Simulation summary

## nickel cluster (n = 4) on a monolayer MoS₂ support, most favorable adsorption geometry found, cluster unreacted with the surface
r2SCAN+rVV10 results
remark: this method missed its lab check
energy gain per atom on clustering of isolated adatoms (positive if clustering is favorable): 0.10 eV
energy cost of splitting off one atom as an isolated adatom: 0.13 eV
E_form per atom (vs. bulk metal): 1.48 eV
average binding energy per atom of the supported cluster, free-atom reference (positive = bound): 3.37 eV
energy required to break up into separate 2- and 2-atom clusters on the surface: 0.27 eV

## tungsten cluster (n = 3) on a monolayer WS₂ support, most favorable adsorption geometry found, cluster unreacted with the surface
GGA-PBEsol results
remark: the same calculation in r2SCAN+rVV10 missed its lab check; rests on an intact structure that is metastable against reacting with the surface; the flat form isn't level
energy gain per atom on clustering of isolated adatoms (positive if clustering is favorable): 2.78 eV
E_form per atom (vs. bulk metal): 4.49 eV
average binding energy per atom of the supported cluster, free-atom reference (positive = bound): 4.65 eV

## a 2-atom Mo cluster on bare WC(0001), ending in W, lowest form found, unreacted with the surface
GGA-PBEsol results
remark: the same calculation in r2SCAN+rVV10 missed its lab check
energy gain per atom on clustering of isolated adatoms (positive if clustering is favorable): 0.17 eV
energy cost of splitting off one atom as an isolated adatom: 0.34 eV
E_form per atom (vs. bulk metal): 1.34 eV
average binding energy per atom of the supported cluster, free-atom reference (positive = bound): 5.78 eV

## a 6-atom Pd cluster on bare θ-TaN(0001), ending in Ta, lowest form found, unreacted with the surface
GGA-PBEsol results
remark: the same calculation in r2SCAN+rVV10 missed its lab check; a larger cell may hold a lower, longer shape
energy gain per atom on clustering of isolated adatoms (positive if clustering is favorable): 0.06 eV
energy cost of splitting off one atom as an isolated adatom: 0.11 eV
E_form per atom (vs. bulk metal): -1.04 eV
average binding energy per atom of the supported cluster, free-atom reference (positive = bound): 5.48 eV
energy required to break up into separate 4- and 2-atom clusters on the surface: 0.19 eV
energy required to break up into separate 3- and 3-atom clusters on the surface: 0.15 eV

## Ni2 cluster on H-terminated Si(111) (one H per top Si atom), best structure found, including reacted configurations
GGA-PBEsol results
remark: the same calculation in r2SCAN+rVV10 missed its lab check; an atom lies within the surface; includes the cost of raising sunken adatoms to the surface; it reacts with the surface, and a lower structure may well be missing
energy gain per atom on clustering of isolated adatoms (positive if clustering is favorable): -0.17 eV

## Ta_3 on TiN(111):O, with O in all sites of the next N layer, most favorable adsorption geometry found, cluster unreacted with the surface
RPBE results
remark: the same calculation in r2SCAN+rVV10 missed its lab check; rests on an intact structure that is metastable against reacting with the surface; an idealized termination
energy gain per atom on clustering of isolated adatoms (positive if clustering is favorable): -0.37 eV
energy cost of splitting off one atom as an isolated adatom: 0.78 eV
E_form per atom (vs. bulk metal): 2.56 eV
average binding energy per atom of the supported cluster, free-atom reference (positive = bound): 4.91 eV

## Ta_2 adsorbed on 4H-SiC(0001) precovered with 1 ML of H (one atop each topmost Si), best structure found, including reacted configurations
r2SCAN+rVV10 results
remark: this method missed its lab check; it reacts with the surface, and a lower structure may well be missing
energy gain per atom on clustering of isolated adatoms (positive if clustering is favorable): 1.16 eV
E_form per atom (vs. bulk metal): 3.39 eV
average binding energy per atom of the supported cluster, free-atom reference (positive = bound): 4.92 eV

## 3-atom Rh cluster on bare bixbyite In2O3(111), best structure found, including reacted configurations
r2SCAN+rVV10 results
remark: this method missed its lab check; it reacts with the surface, and a lower structure may well be missing
energy gain per atom on clustering of isolated adatoms (positive if clustering is favorable): 0.84 eV
E_form per atom (vs. bulk metal): 2.02 eV
average binding energy per atom of the supported cluster, free-atom reference (positive = bound): 3.77 eV

## Rh6 cluster adsorbed on clean alpha-Al₂O₃(0001), most favorable adsorption geometry found, cluster unreacted with the surface
r2SCAN+rVV10 results
remark: this method missed its lab check; the flat form isn't level
energy gain per atom on clustering of isolated adatoms (positive if clustering is favorable): 1.65 eV
energy cost of splitting off one atom as an isolated adatom: 2.20 eV
E_form per atom (vs. bulk metal): 2.03 eV
average binding energy per atom of the supported cluster, free-atom reference (positive = bound): 3.76 eV
energy required to break up into separate 4- and 2-atom clusters on the surface: 2.94 eV
energy required to break up into separate 3- and 3-atom clusters on the surface: 3.58 eV

## 2-atom Ru cluster on the unpassivated (001) surface of β-Mo₂N-type tetragonal W₂N, most favorable adsorption geometry found, cluster unreacted with the surface
r2SCAN+rVV10 results
remark: this method missed its lab check; rests on an intact structure that is metastable against reacting with the surface; the slab's magnetism may be an artefact; the surface is metastable, as it has a lower form
energy gain per atom on clustering of isolated adatoms (positive if clustering is favorable): -0.10 eV
energy cost of splitting off one atom as an isolated adatom: -0.20 eV
E_form per atom (vs. bulk metal): 1.15 eV
average binding energy per atom of the supported cluster, free-atom reference (positive = bound): 5.52 eV

## Mn2 cluster adsorbed on clean AlN(101̄0), most favorable adsorption geometry found, cluster unreacted with the surface
GGA-PBEsol results
remark: the same calculation in r2SCAN+rVV10 missed its lab check
energy gain per atom on clustering of isolated adatoms (positive if clustering is favorable): 0.44 eV
energy cost of splitting off one atom as an isolated adatom: 0.89 eV
average binding energy per atom of the supported cluster, free-atom reference (positive = bound): 2.80 eV

## 5-atom tungsten nucleus on the clean monoclinic HfO₂(1̄11) surface, most favorable adsorption geometry found, cluster unreacted with the surface
r2SCAN+rVV10 results
remark: this method missed its lab check; rests on an intact structure that is metastable against reacting with the surface
energy gain per atom on clustering of isolated adatoms (positive if clustering is favorable): 3.02 eV
energy cost of splitting off one atom as an isolated adatom: 3.75 eV
E_form per atom (vs. bulk metal): 3.06 eV
average binding energy per atom of the supported cluster, free-atom reference (positive = bound): 5.30 eV
energy required to break up into separate 3- and 2-atom clusters on the surface: 4.95 eV

## a 4-atom Ag cluster on Mo(110), lowest form found, unreacted with the surface
RPBE results
remark: the same calculation in r2SCAN+rVV10 missed its lab check
energy gain per atom on clustering of isolated adatoms (positive if clustering is favorable): 0.04 eV
energy cost of splitting off one atom as an isolated adatom: 0.09 eV
E_form per atom (vs. bulk metal): -0.28 eV
average binding energy per atom of the supported cluster, free-atom reference (positive = bound): 2.30 eV
energy required to break up into separate 2- and 2-atom clusters on the surface: 0.09 eV

## a 2-atom Nb cluster on monolayer WSe2, lowest form found, unreacted with the surface
r2SCAN+rVV10 results
remark: this method missed its lab check
energy gain per atom on clustering of isolated adatoms (positive if clustering is favorable): 0.99 eV
energy cost of splitting off one atom as an isolated adatom: 1.98 eV
E_form per atom (vs. bulk metal): 4.08 eV
average binding energy per atom of the supported cluster, free-atom reference (positive = bound): 2.67 eV

## 2-atom Au nucleus on a Co(0001) substrate, most favorable adsorption geometry found, cluster unreacted with the surface
RPBE results
remark: the same calculation in r2SCAN+rVV10 missed its lab check
energy gain per atom on clustering of isolated adatoms (positive if clustering is favorable): 0.00 eV
energy cost of splitting off one atom as an isolated adatom: -0.01 eV
E_form per atom (vs. bulk metal): -0.13 eV
average binding energy per atom of the supported cluster, free-atom reference (positive = bound): 2.59 eV

## Ta5 cluster adsorbed on clean GaN(101̄0), most favorable adsorption geometry found, cluster unreacted with the surface
GGA-PBEsol results
remark: the same calculation in r2SCAN+rVV10 missed its lab check; a larger cell may hold a lower, longer shape; rests on an intact structure that is metastable against reacting with the surface
energy gain per atom on clustering of isolated adatoms (positive if clustering is favorable): 0.50 eV
energy cost of splitting off one atom as an isolated adatom: 0.65 eV
E_form per atom (vs. bulk metal): 1.90 eV
average binding energy per atom of the supported cluster, free-atom reference (positive = bound): 7.04 eV
energy required to break up into separate 3- and 2-atom clusters on the surface: 2.42 eV

## cluster of 6 Ru atoms on the clean β-Si₃N₄(0001) surface, most favorable adsorption geometry found, cluster unreacted with the surface
GGA-PBEsol results
remark: the same calculation in r2SCAN+rVV10 missed its lab check; the surface is metastable, as it has a lower form
energy gain per atom on clustering of isolated adatoms (positive if clustering is favorable): 0.23 eV
energy cost of splitting off one atom as an isolated adatom: 0.28 eV
E_form per atom (vs. bulk metal): 1.41 eV
average binding energy per atom of the supported cluster, free-atom reference (positive = bound): 6.36 eV
energy required to break up into separate 4- and 2-atom clusters on the surface: -0.29 eV
energy required to break up into separate 3- and 3-atom clusters on the surface: -1.21 eV

## 4-atom Ta nucleus on a Ti(0001) substrate, most favorable adsorption geometry found, cluster unreacted with the surface
r2SCAN+rVV10 results
remark: this method missed its lab check; the slab's magnetism may be an artefact
energy gain per atom on clustering of isolated adatoms (positive if clustering is favorable): 1.13 eV
energy cost of splitting off one atom as an isolated adatom: 1.38 eV
E_form per atom (vs. bulk metal): 1.23 eV
average binding energy per atom of the supported cluster, free-atom reference (positive = bound): 7.08 eV
energy required to break up into separate 2- and 2-atom clusters on the surface: 2.81 eV

## a 2-atom Cu cluster on Si0.5Ge0.5(100)-(2×1), with one H on each dimer atom, lowest form found, unreacted with the surface
r2SCAN+rVV10 results
remark: this method missed its lab check; an atom lies within the surface; includes the cost of raising sunken adatoms to the surface; rests on an intact structure that is metastable against reacting with the surface
energy gain per atom on clustering of isolated adatoms (positive if clustering is favorable): 0.40 eV
energy cost of splitting off one atom as an isolated adatom: 0.79 eV

## 3-atom Ir cluster on bare NiSi(010), in the setting Pnma, whose b is the shortest axis, best structure found, including reacted configurations
RPBE results
remark: the same calculation in r2SCAN+rVV10 missed its lab check; may include a change of the surface itself; it reacts with the surface, and a lower structure may well be missing; the thin slab distorts; the surface is metastable, as it has a lower form
energy gain per atom on clustering of isolated adatoms (positive if clustering is favorable): 0.15 eV
E_form per atom (vs. bulk metal): -0.69 eV
average binding energy per atom of the supported cluster, free-atom reference (positive = bound): 7.22 eV

## Ag6 cluster adsorbed on clean MgO(100), most favorable adsorption geometry found, cluster unreacted with the surface
HSE06+D3(BJ)//r2SCAN+rVV10 results
remark: the same calculation in r2SCAN+rVV10 missed its lab check
energy gain per atom on clustering of isolated adatoms (positive if clustering is favorable): 1.15 eV
average binding energy per atom of the supported cluster, free-atom reference (positive = bound): 1.86 eV
energy required to break up into separate 4- and 2-atom clusters on the surface: 1.85 eV

## Al5 cluster adsorbed on clean InP(110), most favorable adsorption geometry found, cluster unreacted with the surface
r2SCAN+rVV10 results
remark: this method missed its lab check; may include a change of the surface itself; rests on an intact structure that is metastable against reacting with the surface; the flat form isn't level
energy gain per atom on clustering of isolated adatoms (positive if clustering is favorable): 0.51 eV
energy cost of splitting off one atom as an isolated adatom: 0.65 eV
E_form per atom (vs. bulk metal): 0.65 eV
average binding energy per atom of the supported cluster, free-atom reference (positive = bound): 3.09 eV
energy required to break up into separate 3- and 2-atom clusters on the surface: 1.44 eV

## tungsten cluster (n = 5) on a monolayer MoTe₂ support, most favorable adsorption geometry found, cluster unreacted with the surface
GGA-PBEsol results
remark: the same calculation in r2SCAN+rVV10 missed its lab check; an atom lies within the surface; includes the cost of raising sunken adatoms to the surface; rests on an intact structure that is metastable against reacting with the surface
energy gain per atom on clustering of isolated adatoms (positive if clustering is favorable): 0.07 eV
energy cost of splitting off one atom as an isolated adatom: 1.13 eV

## Ir_4 on one layer of hexagonal BN (h-BN), most favorable adsorption geometry found, cluster unreacted with the surface
HSE06+D3(BJ)//r2SCAN+rVV10 results
remark: the same calculation in r2SCAN+rVV10 missed its lab check
energy gain per atom on clustering of isolated adatoms (positive if clustering is favorable): 2.56 eV
average binding energy per atom of the supported cluster, free-atom reference (positive = bound): 3.34 eV
energy required to break up into separate 2- and 2-atom clusters on the surface: 4.08 eV